Q: What does r2SCAN meta-GGA give for an In atom (bonded to 5 O; 2.99 Å from the defect) at interstitial H (charge +1; as a hydroxyl; nearest metals Ga at 2.3 Å, Zn at 2.6 Å, In at 2.8 Å, In at 2.9 Å and In at 3.0 Å) in amorphous form of InGaZnO₄ (remark: such values missed their lab check, which had only other elements; a learned potential made the glass; includes a lasting rearrangement of the glass)?
A: The quadrupole coupling C_Q of ¹¹⁵In is 234 MHz and the field-gradient asymmetry η is 0.74.